Calculated properties

DFT-PBEsol predicts that a neutral Au_Cu center in cubic AuCuRhZn (F-43m) (32-atom supercell) has a density of states within about 0.4 eV of the Fermi level of 0.318 states/eV per atom.
GAM predicts that a neutral V_Al center (next to 6 Al, 2 Au and 2 Pd) in monoclinic Al6Au2Pd (C2/m) (45-atom cell, chemical potentials of the pure elements) (remark: doubtful: it includes the strain energy of another functional's geometry) has a formation energy of 0.94 eV.
r²SCAN+D3(BJ) gives a two-dimensional (2D) nanosheet of monoclinic SbScSe2Te (Cm) (3 layers thick) a cleavage energy of 0.35 J/m2.
HISS gives the (110) facet of tetragonal Al4Cu3Mn (P4/mmm) (t_film = 4.1 Å) a magnetic moment of 0.54 μB/atom.